Simulation summary

| crystal | symmetry | method | remark | energy of mixing from Cu2HfP2 and Ag2HfP2 in the P-3m1 structure [meV/atom] |
|---|---|---|---|---|
| Cu3AgHf2P4 | #8 | hybrid DFT (HSE06) | doubtful: it includes the strain energy of another functional's geometry | 29.26 |